An O atom (neighbours Zn at 1.98 Å (which has 5 O), In at 2.19 Å (5 O), In at 2.24 Å (6 O), In at 2.37 Å (6 O); 2.38 Å from the defect) at an O vacancy (charge +2; the missing O was bonded to 2 In and 1 Zn; nearest metals In at 2.1 Å, Zn at 2.2 Å, In at 2.6 Å, In at 3.3 Å and In at 3.4 Å) in amorphous oxide with a metal composition of In:Ga:Zn = 10:1:1 was studied in LAK ΔSCF on r2SCAN geometries (remark: not checked against measurements; a learned potential made the glass; without the cell's charged background, about 0.2 eV higher per unit of positive charge), where its EB(O 1s) − ⟨EB(O 1s, defect-free film)⟩ equals -0.27 eV.
Within DFT-HSE06, an O monovacancy in α-quartz silicon dioxide [P3221, #154] (total magnetic moment 0 μB for q = 0 and 1 μB for q = -1) (remark: the same atoms are lower as another defect) is found to have an acceptor level (0/1-) above Ev of 7.75 eV and an acceptor level (0/1-) below Ec of 0.08 eV.
Within detailed balance with unit sticking on optB88-vdW//rev-vdW-DF2, AlF* on γ-TiAl(110) with Al termination (remark: the same calculation in rev-vdW-DF2 missed its lab check on binding energies) is found to have a log10 of the rate constant for desorption in s⁻¹ at 200 °C of -5.3, a log10 of the rate constant for desorption in s⁻¹ at 300 °C of -1.7 and a log10 of the rate constant for desorption in s⁻¹ at 400 °C of 0.8.
Within optB88-vdW//rev-vdW-DF2, Ta(NH)Br2* dissociation into TaBr2* + NH* on the nitrogen-terminated (10-11) surface of ε-TaN (remark: the same calculation in rev-vdW-DF2 missed its lab check; the saddle has no imaginary mode on a rigid slab) is found to have an ETS − EIS, with the adsorbed reactant as initial state of 1.05 eV.
The reaction HCl(g) → HCl(surface, split or whole) on initially bare monoclinic HfO2 (-111) surface at a HCl coverage of 5.3 nm⁻² (1.31 nm² supercell) was studied in RPBE//r2SCAN+rVV10 (remark: not checked against measurements; a rebuilt layer, which a real surface needn't reach), where its average reaction energy from zero to this coverage equals -0.86 eV and its coverage-averaged reaction energy, 3.1 nm⁻² → this coverage equals -0.53 eV.
Within ωB97M-V//ωB97X-D3(BJ), the gas-phase dissociative electron attachment e⁻ + Se(OMe) → Se + OCH3⁻ (remark: not checked against measurements) is found to have a thermochemical threshold Eth(0 K) of 0.87 eV.
A Zn atom (bonded to 4 O at 1.96 to 1.99 Å) in amorphous oxide with a metal composition of In:Ga:Zn = 1:1:4 (quenched sample no. 3, free of defects) was studied in r2SCAN with semicore states (remark: such values missed their lab check; a learned potential made the glass), where its nuclear quadrupole coupling constant C_Q of ⁶⁷Zn equals 14.7 MHz.
the gas-phase dissociative ionization e⁻ + IrCp(CO)(py) → IrCp(py) + CO⁺ + 2 e⁻ (py: pyridine) was studied in B2GP-PLYP-D3(BJ)//ωB97X-D3(BJ) (remark: not checked against measurements), where its thermochemical threshold Eth(0 K) equals 15.35 eV.
the Σ7 (321)[-111] symmetric tilt grain boundary in fluorite CoSi2 was studied in LAK + Landauer transport (remark: the same calculation in r2SCAN missed its lab check on pure metals' clean boundaries), where its resistance–area product (RA) equals 2.07 fΩ m², its average reflection probability R equals 62.4 % and its areal Landauer conductance equals 0.3014 ×10¹⁵ S/m².
An O atom (bonded to 3 In and 1 Zn; to 3 In without the defect; 2.71 Å from the defect) at interstitial H (charge -1; as H on metal; nearest metals In at 1.9 Å, In at 2.0 Å, In at 2.7 Å, In at 2.9 Å and In at 3.4 Å) in amorphous oxide of In and Zn in the atomic ratio 5:1 was studied in DFT-r2SCAN (remark: such values missed their lab check; a learned potential made the glass; usually not the lowest form at this charge; includes a lasting rearrangement of the glass), where its C_Q (e²qQ/h) of ¹⁷O equals 3.38 MHz and its EFG asymmetry parameter η equals 0.89.
Within HSE06 on r2SCAN geometries, an In atom (bonded to 5 O; 2.84 Å from the defect) at interstitial H (charge +1; as a hydroxyl; nearest metals Ga at 2.4 Å, Ga at 2.6 Å, In at 2.7 Å, In at 2.8 Å and Ga at 2.9 Å) in a-InGaZnO4 (cooling rate 270 K/ps) (remark: such values missed their lab check, which had only other elements; a learned potential made the glass) is found to have a ¹¹⁵In quadrupole coupling C_Q (eQV_zz/h) of 278 MHz.
Within LAK on r2SCAN geometries, a Ga atom (neighbours O at 1.83, 1.86, 1.88 and 1.90 Å; nearest metal Zn at 2.94 Å; 4.5 Å from the defect) at an O vacancy (charge +1; the missing O was bonded to 4 Zn; nearest metals Zn at 1.9 Å, Zn at 2.0 Å, Zn at 2.8 Å, Zn at 2.9 Å and Zn at 3.2 Å) in amorphous oxide with a metal composition of In:Ga:Zn = 1:3:6 (remark: a learned potential made the glass; this form is never the stable one in HSE06) is found to have an integrated s spin density within the atom's PAW sphere of 0.002 electrons, a p-electron spin moment of the atom within its PAW sphere of 0.001 electrons and a net spin of d character in the atom's projector augmented-wave sphere of 0.001 electrons.